DFT results

Calculations on the (110) PbCa surface (P4/mmm) (12.6 Å thick) with r²SCAN (remark: doubtful) yield a density of states within about 0.2 eV of the Fermi energy of 0.594 states/eV per atom.
Calculations on BaY3Ru (P63/mmc) with r2SCAN+rVV10+SOC yield a calculated energy gap of 0.00 eV.
Calculations on Cu substituting for Mg (site 2 of 3) in Mg5Zn3O8 (R-3m) (20% Cu) with SCAN+rVV10 yield a net magnetic moment of the simulation cell (spin only) of 1 μB and a highest spin moment of any atom of 0.664 μB.
With r²SCAN, we obtain for Ir incorporated on the Pt sublattice (Ir(Pt)) (next to 1 Al, 7 Ni and 4 Pt) in AlNi5Pt6 (C2/m) (8.33% Ir doping) a density of states within about 0.4 eV of the Fermi energy of 0.888 states/eV per atom, a spin polarization ratio near the Fermi energy of -52.49 %, a net magnetic moment of the simulation cell (spin only) of 12.43 μB and a highest spin moment of any atom of 0.976 μB.
With PBEsol, we obtain for the (110) PdRh4Mg5 surface (P4/mmm) (8.8 Å thick) a work function of 4.30 eV.
Calculations on AlZn4Ti5 (P4/mmm) with r²SCAN yield a volume of 15.5 Å³ per atom.
Calculations on Zn3Cd3S4Se2 (Cm) with GW (G0W0@PBE) yield a calculated energy gap of 1.82 eV.
With r²SCAN, we obtain for neutral O in an interstitial position (O(i)) in V2Nb4CN5 (P3m1) (48-atom supercell) a maximum host-atom displacement Δr_max of 0.637 angstrom.
With r²SCAN, we obtain for the (11-20) SrBaSeTe surface (R3m) (11.6 Å thick) an E_vac − E_CBM of 2.23 eV.
Calculations on the (100) MnCoCaGe2 surface (I-4m2) (5.9 Å thick) with GAM (remark: doubtful) yield a work function of 3.61 eV.
With PBEsol, we obtain for AlCo2Mn (Fm-3m) a volume of 11.1 Å³ per atom.
With r²SCAN, we obtain for the (100) Tl2PdNaF6 surface (I4/mmm) (8.9 Å thick) a surface energy per unit area of 0.36 J m-2.
Calculations on In8N5P3 (Pm) with r²SCAN yield a lattice parameter a of 6.521 angstrom, a length of lattice vector b of 3.761 angstrom and a c of 12.38 angstrom.
With HSE06, we obtain for the (010) Al4Ni2NbTa surface (Cm) (5.6 Å thick) a calculated energy gap of 0.00 eV.
Calculations on a neutral vacancy on the Mo sublattice (V(Mo)) in PtCrMo2N (P4/mmm) (30-atom supercell) with HSE06 (remark: doubtful) yield a net magnetic moment of the simulation cell (spin only) of 5.448 μB and a highest spin moment of any atom of 3.019 μB.
Calculations on Bi2Sn4P (R-3m) with MACE-MPA-0 (machine-learned potential) yield a bulk modulus B of 35 GPa.
With HSE06, we obtain for a neutral vacancy on the Pt sublattice (V(Pt)) (site 1 of 2) in Al9Cu2Ni2Pt2 (P3m1) (45-atom supercell) a density of states within about 0.4 eV of the Fermi energy of 0.160 states/eV per atom.
Calculations on CrWMn2Rh12 (I4/mmm) with r²SCAN yield a density of 11.86 g/cm3, an average nearest-neighbor distance of 2.676 angstrom, a lattice parameter a of 7.627 angstrom, a c of 7.610 angstrom, a mean nearest-neighbour (NN) distance of chromium for a coordination number of 12 of 2.683 angstrom and a mean nearest-neighbour (NN) distance of tungsten for a coordination number of 12 of 2.685 angstrom.
With optB88-vdW, we obtain for S incorporated on the C sublattice (S(C)) (site 2 of 5) in 15R-carborundum (R3m) (1/35 substitution) a calculated widest gap in the density of states around E_F of 2.103 eV and a calculated energy gap between occupied and unoccupied states of 0.000 eV. In the lab, undoped SiC (15R, R3m) shows a band gap of 3.0 eV (indirect).
With r²SCAN, we obtain for Ga3SiCP2N (Pm) a volume of 15.0 Å³ per atom.
Calculations on Rh incorporated on the Ge sublattice (Rh(Ge)) in Ge2N2O (Cm) (1/12 substitution) with r2SCAN-L yield a net magnetic moment of the simulation cell (spin only) of 0.999 μB and a highest spin moment of any atom of 0.529 μB.
Calculations on PuOs2Si2 (I4/mmm) with HSE06 yield a density of states within about 0.2 eV of the Fermi energy of 0.421 states/eV per atom, a spin polarization ratio near the Fermi energy of 3.52 % and a highest spin moment of any atom of 4.802 μB.
With HSE06, we obtain for Bi incorporated on the Sb sublattice (Bi(Sb)) (site 5 of 5) in Ga8As3Sb5 (P1) (1/10 substitution) a density of states within about 0.4 eV of the Fermi energy of 0.031 states/eV per atom.
Calculations on Y5ScNi2Zn4 (C2/m) with MACE-MPA-0 (machine-learned potential) (remark: doubtful: the cell and its end members may not have kept one structure) yield a mixing enthalpy with respect to Cmmm Sc3NiZn2 and Cmmm Y3NiZn2 of 16.04 meV/atom.